Computed values

formula	space group	system	theory	remark	result
bare WC(0001), ending in W	-	ordered monolayer of the carboxylic acid C7H6O2 (R-COOH → RCOO* + ½ H2, R = phenyl), 3.42 molecules per nm², 1 per cell	r²SCAN+rVV10 on rev-vdW-DF2 geometries	not checked against measurements	SAM formation energy per molecule vs the unfunctionalized surface and gas-phase precursor (negative if exothermic) -2.10 eV; Φ_bare 5.14 eV
bare W(110)	-	ordered monolayer of the phosphonic acid C18H39O3P (R-PO(OH)2 → RPO3H* + ½ H2, R = octadecyl)	BEEF-vdW on rev-vdW-DF2 geometries	not checked against measurements; a small difference, which magnifies errors	grafting energy per additional molecule between grafting densities of 3.54 and 4.04 nm⁻² (negative = favourable) -2.7 eV; grafting energy per additional molecule between grafting densities of 4.04 and 4.72 nm⁻² (negative = favourable) -3.9 eV
gaseous Hf(O)H2	-	name: dihydridooxohafnium	r²SCAN-D4//ωB97X-D3(BJ)	-	EA (adiabatic) 1.51 eV
F dopant at the O site of amorphous In-Ga-O with cation ratio In:Ga = 1:5	-	in place of an O atom that had two Ga neighbors at 1.85 and 1.86 Å and one In neighbor at 2.18 Å	HSE06 (relaxed in HSE06)	a learned potential made the glass; not checked against measurements; one site in one model	Fermi level, counted upwards from the conduction band minimum, at which the ion takes two electrons and parts into a neutral O vacancy and a distant ion (charge +1) 0.23 eV
amorphous Si3N4 with 4.3 NH2 and 4.3 NH per nm²	-	C atom (in a molecule with no bond to the surface; bonded to 3 H and O) of intact adsorbed MeOH, coverage 0.86 per nm²	HSE06 ΔSCF on r²SCAN+rVV10 geometries	not checked against measurements; one small patch, and a learned potential made the glass; the surface is metastable, as it has a lower form	C 1s binding energy shift relative to C bonded to 3 H and O in gas-phase methanol -1.88 eV
cubic diamond (carbon)	-	(H_i–Mg_C) defect complex, charge 0, spin 1/2, about Cs symmetry, nucleus: Mg with 1 H at 1.56 Å and 10 C at 1.80 to 2.49 Å, part of the defect, 1.8 Å from the atom with the most spin	DD-PBE0 on HSE06 geometries	the isotropic part lacks core polarization	isotropic HFCC of magnesium-25 13.3 MHz; axial component b of the ²⁵Mg hyperfine tensor (A∥ = A_iso + 2b) -7.29 MHz
clean (010) surface of β-Ga2O3	-	C atom (bonded to 3 H and N; one of 2 alike) of intact adsorbed SiMe3(NMe2), coverage = 0.73/nm2	r²SCAN ΔSCF on r²SCAN+rVV10 geometries	its lab check passed, but had no case like this; the surface is metastable, as it has a lower form	binding energy Eb of the carbon 1s level with respect to the vacuum level of the surface without adsorbates (calibrated to one measured line) 291.61 eV
Ni(cyclo[CCHCHCHCH]) adsorbed on Al-terminated NiAl(100)	-	-	RPBE//rev-vdW-DF2	the same calculation in rev-vdW-DF2 missed its lab check	energy of formation from Ni(s), CH4(g) and H2(g) 5.60 eV
SiH3SiH2SiH2 adsorbed on the Si-terminated (111) face of NiSi2 after preadsorption of 1.7 PF3 species per nm²	-	slab cell with a surface area of 1.15 nm²	r²SCAN+rVV10//rev-vdW-DF2	the same calculation in rev-vdW-DF2 missed its lab check on clean surfaces; an adsorbed state may be short-lived	E_f (vs. SiH4(g), H2(g)) -0.87 eV
hafnium silicate	I41/amd	(V_Hf–Ti_Hf) defect complex, charge -1, spin 1/2, about C1 symmetry, nucleus: Hf with 8 O at 1.97 to 2.36 Å, 2.36 Å from the atom with the most spin	hybrid DFT (HSE06)	this charge is never the stable one	N↑ − N↓ in the atom's Voronoi cell -0.008 electrons; Nd↑ − Nd↓ in the atom's PAW sphere -0.007 electrons
solid Ca(dme)(C5H5)2	-	molecular crystal, space group Fdd2, 2 formula units per primitive cell	r²SCAN-D4//rev-vdW-DF2	the same calculation in rev-vdW-DF2 missed its lab check on differences between like compounds	electronic energy change on sublimation (no vibrational terms) 125.2 kJ/mol; ΔH_subl at T = 298 K 119.0 kJ/mol; ΔE_disp (D4 part of the static sublimation energy) 60.0 kJ/mol
theta-aluminum oxide	-	(H_i–N_O) defect complex, charge +1, spin 1/2, on the O site with 3 Al at a mean 1.79 Å, about C1 symmetry, nucleus: O with 3 Al at 1.75 to 1.89 Å, 2.6 Å from the atom with the most spin	r²SCAN on HSE06 geometries	this charge is never the stable one; in a test radical the isotropic part was over 25% off the all-electron value	isotropic ¹⁷O hyperfine constant A_iso -25.0 MHz; axial component of the ¹⁷O hyperfine tensor, (A∥ − A_iso)/2 -10.9 MHz